{"formula": "(V_N + 2F) defect near the interface of Al₂O₃ with the Al₀.₂₅Ga₀.₇₅N(0001) substrate", "case": "1.5 Å into the Al0.25Ga0.75N from interface 1, the Ga face, (0001), of Al0.25Ga0.75N against Al2O3", "xc": "r2SCAN", "remark": "one site in one model; the defect moves or rebonds away from this site; not checked against measurements", "binding energy (positive if bound) relative to 2 free F atoms (charge +2 before and after) [eV]": 7.12, "binding energy (positive if bound) relative to 2 free F atoms (Fermi level at the CBM of Al0.25Ga0.75N) [eV]": 9.83}